Compound & Space group & Case & Theory & Remark & ²⁹Si HFC Axx (principal value of smallest magnitude) [MHz] & ²⁹Si hyperfine parameter A2 (principal values ordered by magnitude) [MHz] & Largest-magnitude principal value of the ²⁹Si hyperfine tensor [MHz] \\
\hline
3C-SiC & F4̄3m & complex formed by a N-for-C substitution and a missing Si atom, 3C polytype, charge -1, spin 1, about C3v symmetry, nucleus: Si with 4 C at 1.88 to 1.89 Å, 4.66 Å from the atom with the most spin, mean of 6 alike & hybrid DFT (HSE06) & the isotropic part lacks core polarization & -1.12 & -1.20 & -2.44 \\
zircon-type HfSiO₄ & - & Mn-for-Hf substitution, charge -2, spin 5/2, about D2d symmetry, nucleus: Si with 4 O at 1.60 to 1.64 Å, 3.0 Å from the atom with the most spin, mean of 2 alike & hybrid DFT (HSE06) & the isotropic part lacks core polarization & 0.62 & 0.78 & -0.93 \\
diamond cubic Si & Fd-3m & S on Si's site, charge +1, spin 1/2, about Td symmetry, nucleus: Si with 4 Si at 2.35 to 2.36 Å, 3.86 Å from the atom with the most spin, mean of 12 alike & hybrid DFT (HSE06) & the isotropic part lacks core polarization & -3.22 & -3.44 & -4.62 \\
Si2N2O & Cmc21 & Mn on Si's site, charge -2, spin 5/2, about C1 symmetry, nucleus: Si with 1 O at 1.64 Å and 3 N at 1.64 to 1.75 Å, 3.0 Å from the atom with the most spin & hybrid DFT (HSE06) & the isotropic part lacks core polarization & -2.98 & -3.27 & -4.72 \\